Within LAK, F on O's site in a stack of amorphous HfO2 and amorphous SiO2 between TiN(001) electrodes with 1.7 more O per nm² (9.0 Å from the electrode's outer plane at interface 2 (with the amorphous SiO2) and 1.8 Å from the boundary between the oxides, in the amorphous SiO2, at a site bonded to 2 Si, 8.6×10¹³ per cm²) (remark: one site in one model; includes a wider rearrangement of the stack; a lone defect's would differ; not checked against measurements) is found to have an E_f(EF,electrode) relative to molecular F2 and molecular O2 of 1.75 eV. Al on Ta's site in a stack of amorphous Ta2O5 between TiN(001) electrodes with 5.2 more O per nm² (2.8 Å from the terminating plane of the electrode at interface 1, local bonding 1 N + 6 O, density per area 8.6×10¹³ cm⁻²) was studied in LAK (remark: one site in one model; includes a wider rearrangement of the stack; not checked against measurements), where its formation energy at the electrode's Fermi level (against fcc Al and bcc Ta) equals 0.82 eV.